DFT results

H2S adsorbed on GaAs(100)-(2×2), ending in As dimers with one H each, coverage 0.78 per nm², intact by rev-vdW-DF2//r2SCAN+rVV10 (remark: not checked against measurements) => adsorption energy (negative if bound) -0.27 eV
reaction 13/2 RhSi(s) + Rh(acac)(CO)2(g) → 3/2 Rh5Si3(s) + 2 SiO2(s) + 21/4 C(s) + 7/4 CH4(g), acac: acetylacetonate by rev-vdW-DF2 (remark: this method missed its lab check, putting depositions too far uphill) => electronic reaction energy -10.67 eV, reaction free energy with each gas at 1 bar (200 °C) -10.49 eV, reaction free energy with each gas at 1 bar (300 °C) -10.44 eV, reaction free energy with each gas at 1 bar (400 °C) -10.39 eV
β-Si3N4 [P63/m], Si interstitial (Si_{i}), spin state with total moment 1 μB for defect charge +1 and 0 μB for defect charge 0 by HSE (remark: the spin is unsure; such values missed their lab check) => emission width at 0 K (electron capture at charge +1) 0.41 eV, emission width at 0 K (hole capture at charge 0) 0.51 eV
MoO2F adsorbed on Mo(110) already carrying 7.1 C adatoms per square nanometre, in-plane cell area 1.12 nm² by rev-vdW-DF2 (remark: the surface itself rearranges; the layer has a lower arrangement that the search missed; the search may have missed a lower arrangement of the layer; may include a further rebuilding of the surface) => shortest bond from adsorbate Mo to surface Mo 2.92 Å, shortest bond from adsorbate O to surface Mo 1.84 Å, Mo-F bond length within the adsorbate 1.90 Å, longest Mo-O bond length within the adsorbate 1.97 Å
V_O + 2 H near the amorphous SiO2/amorphous InGaZnO4 interface, model 2, at a depth of 0.4 Å in amorphous SiO2 from interface 1 by r²SCAN (remark: one site in one model; includes a wider rearrangement of the stack; binding against interstitial H probably comes from the glass's unlike sites, not an attraction; not checked against measurements) => binding energy (positive if bound) relative to 2 separate atoms of interstitial H 5.0 Å into the amorphous SiO2 (Fermi level at mid-gap of amorphous InGaZnO4) 1.40 eV
gaseous SnCl2(C2H4)⁺, doublet, cation of: dichloro(ethylene)tin by ωB97X-D3(BJ) => zero-point energy 1.521 eV
the gas-phase dissociative ionization e⁻ + RuF(CO) → Ru(CO)⁺ + F + 2 e⁻ by r2SCAN-D4//ωB97X-D3(BJ) (remark: not checked against measurements) => thermochemical threshold energy at 0 K 12.22 eV
Al(C2H5)3* + NiCl2* -> Al(C2H5)3Cl* + NiCl* on Al/Ni-terminated NiAl (110) by harmonic transition-state theory on r2SCAN+rVV10//rev-vdW-DF2 (remark: the same calculation in rev-vdW-DF2 missed its lab check on barriers; the saddle is only one stage's, and another may be higher; DFT didn't follow the whole path) => log10 of the forward rate constant in s⁻¹ (200 °C, per site at unit coverages) 3.2, log10 of the forward rate constant in s⁻¹ (300 °C, per site at unit coverages) 5.1, log10 of the forward rate constant in s⁻¹ (400 °C, per site at unit coverages) 6.5, log10 of the backward rate constant in s⁻¹ (300 °C, per site at unit coverages) 9.0
amorphous InGaZnO_x (In/Ga/Zn molar ratio 5/1/3), Zn atom (bonded to 4 O; 2.89 Å from the defect) at interstitial H (charge -1; as a hydroxyl; nearest metals Zn at 2.4 Å, In at 2.6 Å, Zn at 2.6 Å, In at 2.7 Å and Zn at 2.9 Å) by HSE06 on r2SCAN geometries (remark: such values missed their lab check; a learned potential made the glass; it may ionize in a larger cell; metals trap two of the electrons, and in HSE06 such forms are almost never as stable as charge +1; includes a lasting rearrangement of the glass) => quadrupole coupling C_Q of ⁶⁷Zn -17.5 MHz
clean α-Al2O3(0001) surface, reaction Al* + 3 CH3OH(g) → Al vacancy holding 3 H + Al(OCH3)3(g) at a top Al atom (originally bonded to 3 O), surface area of 1.37 nm² per cell by r2SCAN+rVV10 (remark: this method missed its lab check on which materials etch) => overall reaction energy per atom removed -0.46 eV
antipolar orthorhombic (Pbca) HfO2 with Cd on 3.12% of the cation sites and compensating vacancies on 1.56% of the O sites, stress-free, one quasi-random Hf31CdO63 cell by HSE06 on r2SCAN+rVV10 geometries (remark: not checked against measurements) => energy relative to the polar Pca21 phase -12.2 meV per formula unit
OH-terminated 4H-SiC(0001) (one OH per surface Si atom), reaction O-H* + SiMe3(NMe2) → O-SiMe3* + HNMe2 (SiMe3(NMe2) = (dimethylamino)trimethylsilane), surface cell area 0.98 nm², p = 10 Pa by transition-state theory on rev-vdW-DF2//r2SCAN+rVV10 (remark: this method missed its lab check on sticking probabilities; a higher saddle may lie on the way; on the hexagonally stacked one of this polytype's two terraces) => log10 of the net rate per site in s⁻¹, ignoring competing reactions (150 °C) -20.0, log10 of the net rate per site in s⁻¹, ignoring competing reactions (250 °C) -17.2, log10 of the net rate per site in s⁻¹, ignoring competing reactions (350 °C) -15.2, log10 of the net rate per site in s⁻¹, ignoring competing reactions (450 °C) -13.8
reaction Ru(Me-amd)2(CO)* → Ru(Me-amd)(CO)* + Me-amd* on Ru/Si-terminated CsCl-type RuSi(110), Me-amd: N,N'-dimethylacetamidinate by r2SCAN+rVV10//rev-vdW-DF2 (remark: this method puts whole depositions too far uphill) => reaction energy (each species adsorbed separately) -0.27 eV
the gas-phase dissociative ionization e⁻ + SeCl(NHMe) → SeCl + NHMe⁺ (rearranged) + 2 e⁻ by B2GP-PLYP-D3(BJ)//ωB97X-D3(BJ) (remark: not checked against measurements) => thermochemical threshold energy at 0 K 8.44 eV
substitutional Zn at a top-layer Al site of the Al/Sc-terminated Al3Sc(111) surface by r2SCAN+rVV10 on rescaled rev-vdW-DF2 geometries (remark: the same calculation in rev-vdW-DF2 missed its lab check on pure metals) => substitution energy (Zn taken from solid Zn, Al returned to solid Al) 0.37 eV, segregation energy (from the like site 4.9 Å deep, negative if this site is favored) 0.20 eV
indium zinc oxide (amorphous, 5 In per 1 Zn), In atom (neighbours O at 2.14, 2.19, 2.19, 2.19, 2.25 and 2.27 Å; nearest metal In at 3.21 Å; 4.84 Å from the defect) at an O vacancy (charge +1; the missing O was bonded to 4 In; nearest metals In at 1.9 Å, In at 2.1 Å, In at 2.4 Å, In at 2.9 Å and In at 3.7 Å) by HSE06 on r2SCAN geometries (remark: not checked against measurements; a learned potential made the glass; it may ionize in a larger cell; this method's Ga and In couplings were 30 to 70% too small in two measured radicals; the isotropic part lacks core polarization; this form is never the stable one in HSE06) => isotropic ¹¹⁵In hyperfine coupling 93.0 MHz, principal ¹¹⁵In hyperfine value (smallest in size) 91.0 MHz, principal ¹¹⁵In hyperfine value (middle in size) 91.0 MHz, principal ¹¹⁵In hyperfine value (largest in size) 97.0 MHz